DFT results

## Al2AgAu2La (space group P-3m1, no. 164), neutral silver vacancy defect, 24 atoms per supercell
DFT-PBEsol results
remark: doubtful: it relaxed to a cell whose proportions differ from the given one's by over 8%
mean density of states in a window of roughly ±0.4 eV centred on EF: 0.532 states/eV per atom

## ordered ScHf0.75Zr0.25N2 (space group R-3m, no. 166), neutral zirconium antisite on the hafnium site, 32 atoms per supercell
r2SCAN+SOC results
mean density of states in a window of roughly ±0.4 eV centred on EF: 0.224 states/eV per atom

## PbRh3Mo12 (space group Fm-3, no. 202)
DFT-PBEsol results
mean density of states in a window of roughly ±0.4 eV centred on EF: 0.935 states/eV per atom
enthalpy of mixing ΔH_mix from the Pm-3n end members Mo3Rh and Mo3Pb: -0.038 meV per atom

## D022 tantalum trialuminide, sodium atom occupying a tantalum lattice site, 1 of 9 replaced
r2SCAN-L results
mean density of states in a window of roughly ±0.4 eV centred on EF: 0.211 states/eV per atom